Computed values

| formula | space group | method | result |
|---|---|---|---|
| YAu2 | I4/mmm | r²SCAN | N(EF) including spin-orbit coupling 0.35 per eV per atom |
| orthorhombic Al5CuIrSr | #44 | r²SCAN | ΔEf -0.55 eV per atom |
| tetragonal Ga3Pt12Ni | #123 | r²SCAN | shortest Ni–Pt bond length 2.72 Å; shortest Pt–Pt distance 2.72 Å; shortest Pt–Ga bond length 2.75 Å |
| tetragonal InCo4Ti3 | #123 | r²SCAN | In 5p orbital occupancy per atom 2.8; mean energy of the filled indium 5p states measured from the Fermi level -3.38 eV |
| rhombohedral RhNi3S6 | #146 | r²SCAN | Ni 3d orbital occupancy per atom 8.5; mean energy of the filled nickel 3d states measured from the Fermi level -3.00 eV; Rh 4d orbital occupancy per atom 7.8; mean energy of the filled rhodium 4d states measured from the Fermi level -3.35 eV; S 3p orbital occupancy per atom 4.5; mean energy of the filled sulfur 3p states measured from the Fermi level -4.07 eV |
| Fe2AlSi | P4/mmm | r²SCAN | volume 10.7 Å³/atom |
| trigonal Ti3MgLa2Ba2O12 | #147 | r²SCAN | E_hull 9 meV/atom; cohesive energy of the solid 6.57 eV per atom; crystallographic density Dx 6.08 g/cm3 |
| K2MnGeSe4 | I-42m | r²SCAN+rVV10 | shortest Ge–Se bond length 2.38 Å; shortest Mn–Se bond length 2.58 Å; shortest K–K distance 3.31 Å |
| tetragonal Nb3Ba4O10 | #139 | r²SCAN | density of electronic states at εF 0.26 per eV per atom |
| LaNiAuGe2 | P4/nmm | r²SCAN | calculated band gap with SOC 0.00 eV |
| BaYb2Se4 | Pnma | r²SCAN+rVV10 | shortest Yb–Se bond length 2.80 Å; shortest Ba–Se bond length 3.30 Å |
| AgBSe2 | P-1 | r²SCAN+rVV10 | me* at 15° from b 0.26 m₀; electron mass in a direction 20° away from the perpendicular to the b–c plane 0.94 m₀; electron effective mass me* at 20° from c 3.4 m₀ |